| Compound | Symmetry | Functional | Heat of formation [eV atom⁻¹] |
|---|---|---|---|
| Li<sub>2</sub>Nd<sub>2</sub>Ti<sub>3</sub>O<sub>10</sub> | P2<sub>1</sub>/c | DFT (r2SCAN) | -3.34 |